DFT results

- Co4Hf3V (Im-3m): HSE06 formation energy -0.49 eV/atom
- Sn3InO (Pm-3m), biaxial ε∥ = +1%, (001) plane: SevenNet-l3i5 (machine-learned potential) energy relative to the unstrained cell 0.415 meV/atom, mean in-plane stress, positive in tension 0.279 GPa
- Ta2Si3C5 (P3m1): SCAN (remark: doubtful: it includes the strain energy of another functional's geometry) formation energy -0.02 eV/atom
- ordered Cd0.875Hg0.125Te (P3m1): PBEsol volume 34.2 Å³/atom